DFT results

O3-NaCoO2 (R-3m), (11-20) surface, 7.2 Å film by PBE+U (remark: doubtful: it includes the strain energy of another functional's geometry) => surface energy 1.95 J/m²
BaPtSi₃(100) surface (I4mm), d_slab = 4.4 Å by DFT (PBEsol) => surface energy 0.99 J/m²
δ-caesium lead triiodide(010) surface (Pnma), d_slab = 7.1 Å by DFT (PBEsol) => surface energy 0.18 J/m²
B31 nickel monosilicide(001) surface, d_slab = 8.4 Å by DFT (PBEsol) (remark: doubtful: it includes the strain energy of another functional's geometry) => surface energy 2.16 J/m²
Cu3Au-type Au₃Li(111) surface, d_slab = 11.5 Å by r2SCAN+D3(BJ) (remark: doubtful: it includes the strain energy of another functional's geometry) => surface energy 1.23 J/m²
CoNiSi₄(112̄0) surface (R3̄m), d_slab = 7.5 Å by DFT (PBEsol) => surface energy 1.76 J/m²
PdNiInSb(100) surface (Pmn2₁), d_slab = 5.5 Å by DFT (PBEsol) => surface energy 1.19 J/m²
MnFe₃(112̄0) surface (P6̄m2), d_slab = 3.7 Å by SevenNet-0 (machine-learned potential) => surface energy 2.19 J/m²
ordered InP₀.₈As₀.₂(100) surface (Imm2), d_slab = 6.4 Å by SevenNet-0 (machine-learned potential) => surface energy 0.50 J/m²
BeSnAs2 (R3m), (11-20) surface, 4.0 Å film by DFT (PBE) => surface energy 0.48 J/m²
silicon(IV) oxide (SiO₂) (C222₁), (110) face, d_slab = 4.3 Å by DFT (PBE) (remark: doubtful: it includes the strain energy of another functional's geometry) => surface energy 0.56 J/m² [experimental value: SiO2 (phase not stated): mean surface energy 0.287 J/m²]
rubidium(I) oxide (Rb₂O) (R3̄m), (101̄1) face, d_slab = 10.9 Å by DFT (PBEsol) (remark: doubtful: it includes the strain energy of another functional's geometry) => surface energy 0.21 J/m²
Co₂NiAl(100) surface (I4/mmm), d_slab = 3.6 Å by DFT (PBE) => surface energy 2.10 J/m²
Na₆ZnSn₂(010) surface (C2/m), d_slab = 5.5 Å by PBE+D3(BJ) (remark: doubtful: it includes the strain energy of another functional's geometry) => surface energy 0.43 J/m²
LiC6 (P6/mmm), (10-10) surface, 11.2 Å film by WC (remark: doubtful: it includes the strain energy of another functional's geometry) => surface energy 4.06 J/m²
RuNiSi2 (P21), (001) surface, 9.1 Å film by DFT (PBE) (remark: doubtful: it includes the strain energy of another functional's geometry) => surface energy 1.82 J/m²
ordered GaP₀.₅As₀.₂₅Sb₀.₂₅(112̄0) surface (R3m), d_slab = 4.1 Å by DFT (PBE) => surface energy 0.40 J/m²
TaNbCTe(100) surface (Imm2), d_slab = 9.6 Å by DFT (PBE) => surface energy 0.77 J/m²
ZrSiC₂(112̄0) surface (P3m1), d_slab = 8.3 Å by DFT (LDA) (remark: doubtful: it includes the strain energy of another functional's geometry) => surface energy 1.53 J/m²
InGa₂As₃(010) surface (Imm2), d_slab = 18.3 Å by DFT (LDA) => surface energy 0.77 J/m²
L10 NiFe(110) surface, d_slab = 8.7 Å by DFT (PBEsol) => surface energy 2.76 J/m²
stannic sulfide (SnS₂) (Fd3̄m), (001) face, d_slab = 5.3 Å by PET-OMat-S+D3(BJ) (machine-learned potential) => surface energy 0.50 J/m²
SrCuFeO₃(010) surface (Amm2), d_slab = 3.9 Å by DFT (PBEsol) => surface energy 0.75 J/m²
NbNiSi(101) surface (P4₂/mmc), d_slab = 13.2 Å by AM05 (remark: doubtful: it includes the strain energy of another functional's geometry) => surface energy 1.78 J/m²